Simulation summary

We ran rVV10 on the V_{H}× defect in HSbS₂ (space group #2) (32-atom host supercell) and found that its net spin moment of the cell is 0.989 μB and its largest spin moment on one atom is 0.204 μB.

When the (1 0 0) face of Sc₂SnO₂ (space group #139) (7.1 Å slab) is calculated with GGA-PBEsol, the work function is 3.16 eV.

We ran HSE on the (10-10) face of BaPt₃ (space group #166) (3.9 Å slab) (remark: doubtful: it includes the strain energy of another functional's geometry) and found that its surface energy is 1.19 J/m2.

We ran HSE on AgC₂N₃ (silver dicyanamide) (space group #62) and found that its calculated widest gap near the Fermi level is 4.800 eV and its calculated gap between filled and empty levels is 4.800 eV.

When the Al_{Fe} defect in β-iron(II) sulfate (1 out of 8) is calculated with r²SCAN, the lattice constant a is 8.663 Å, the lattice constant b is 6.754 Å, the lattice constant c is 4.781 Å, the mean distance from the doped site to its 6 nearest neighbours is 1.934 Å and the change in volume per atom is -1.319 %.

When the N_{Ge} defect in GeSi₅ (space group #31) (1 out of 4) is calculated with r²SCAN, the substitution energy is 1.44 eV.

When Mg₄PdPtH₈ (space group #65) is calculated with GGA-PBEsol (remark: doubtful: it relaxed to a cell whose proportions differ from the given one's by over 8%), the density of states within about 0.4 eV of the Fermi level is 0.103 states/eV per atom and the energy of mixing from Mg2PdH4 and Mg2PtH4 in the I4/mmm structure is -1.056 meV/atom.

When a 2D slab of W₂SeTe₃ (space group #10) (4 layers thick) is calculated with rVV10, the mean electron mass is 0.51 m_e.

When the Ga_{Zn} defect (site 3 of 3) in CdZn₅Te₆ (space group #115) (1 out of 10) is calculated with GGA-PBEsol (remark: doubtful), the substitution energy is 0.98 eV.

We ran r²SCAN on KNa₂YBr₅Cl (space group #1) (remark: doubtful) and found that its mean electron mass is 4.62 m_e.

When the V_{F}× defect in K₄H₃F (space group #139) (32-atom host supercell) is calculated with GGA-PBEsol, the calculated widest gap near the Fermi level is 2.348 eV and the calculated gap between filled and empty levels is 0.672 eV.

When the (1 0 0) face of Fe₂PdNi (space group #139) (9.0 Å slab) is calculated with r²SCAN, the net moment is 1.80 μB/atom.

When Pb3Sn2STe4 (space group R3m) is calculated with LDA, the hole mass (harmonic mean over directions) is 0.121 m_e.

When MgScPt₆ (space group #123) is calculated with MS1, the calculated band gap is 0.00 eV.

When the V_{Ni}× defect (site 2 of 3) in PdNi₃N (space group #12) (30-atom host supercell) is calculated with LDA, the density of states within about 0.4 eV of the Fermi level is 1.225 states/eV per atom.

When the V_{Te}× defect in Mg₂Al₂Se₃Te₂ (space group #164) (63-atom host supercell) is calculated with HSE06+D3(BJ), the calculated widest gap near the Fermi level is 1.807 eV and the calculated gap between filled and empty levels is 1.807 eV.

When the V_{Ge}× defect in TaCuGe (space group #62) (24-atom host supercell) is calculated with r²SCAN, the mean outward shift of the defect site's first shell of neighbours is -0.124 Å and the largest shift of a host atom is 0.347 Å.

We ran GGA-PBEsol on SrMgRh₂Ge₂ (space group #99) and found that its density of states within about 0.4 eV of the Fermi level is 0.405 states/eV per atom.

We ran HSE on SrO2 (space group Cmcm) and found that its calculated widest gap near the Fermi level is 4.444 eV and its calculated gap between filled and empty levels is 4.444 eV.

We ran r²SCAN on the Ga_{In}× defect in InGa₂Al₅N₈ (space group #156) (relative to the pure elements, supercell of 64 atoms) and found that its defect formation energy is -1.86 eV.

When In substituting for Sn in BeAg2SnS4 (space group I-4) (1 in 4) is calculated with MACE-MPA-0 (machine-learned potential), the substitution energy is -0.08 eV.

We ran PBEsol+DMFT on a vanadium atom occupying a Pt lattice site in fluorite-type PtSn₂ (1 out of 8) and found that its largest lasting moment of a d shell in the paramagnet is 2.340 μB and its largest instantaneous moment of a d shell is 2.809 μB.

We ran r²SCAN on RuAsSe (space group #14) and found that its shortest distance between two atoms is 2.428 Å.

We ran HSE03 on the (1 0 0) face of Ti₅Te (space group #65) (4.0 Å slab) and found that its density of states within about 0.2 eV of the Fermi level is 0.981 states/eV per atom.

We ran GGA-PBEsol on the (010) surface of La3Au2Si4 (space group C2/m) (8.5 Å film) and found that its calculated band gap is 0.00 eV.

When a 2D slab of GeSe (germanium selenide) (space group #166) (4 layers thick) is calculated with WC (remark: doubtful), the mean electron mass is 0.13 m_e.

We ran r²SCAN on CaRuPtSi2 (space group I-4m2) and found that its lattice constant a is 4.096 Å and its lattice constant c is 10.04 Å.

When Ag₂Sn (space group #12) is calculated with HSEsol, the density of states within about 0.4 eV of the Fermi level is 0.287 states/eV per atom.

We ran HSE on BaZn₂AlGa₄ (space group #71) and found that its calculated band gap is 0.00 eV.

We ran N12 on a sheet of Sn4PtS10 (space group C2/m) (2 layers) and found that its electron affinity is 4.73 eV.

When the (001) surface of PdAu3In (space group Cmcm) (7.9 Å film) is calculated with HSE (remark: doubtful: it includes the strain energy of another functional's geometry), the surface energy is 1.11 J/m2.

When the Sr_{Y} defect (14-fold site) in Y₃ZrRh₄ (space group #123) (1 out of 12) is calculated with GGA-PBEsol, the density of states within about 0.4 eV of the Fermi level is 0.565 states/eV per atom.